Computed values

Pd4 Ti4 Zn1 [I4/mmm, tetragonal] | r2SCAN meta-GGA | Pd NQCC (absolute value): 46.0 MHz | position of the highest-frequency peak in the palladium NQR spectrum: 13.6 MHz | EFG V_zz (Zn): -1.58 ×10²¹ V/m² | electric field gradient asymmetry η at the zinc nucleus: 0.00 | Zn NQCC (absolute value): 4.65 MHz | position of the highest-frequency peak in the zinc NQR spectrum: 1.40 MHz
CsFeP2O7 [P21/c] | r2SCAN+U | magnetization M: 0.00 μ_B/atom
La5Pd2Au5 [C2/m] | r2SCAN meta-GGA | resistivity × MFP, worst axis: 35.4 ×10⁻¹⁶ Ω m²
C2 O6 Pt1 Yb1 [P-1, triclinic] | HSE06 hybrid DFT | theoretical E_gap: 0.95 eV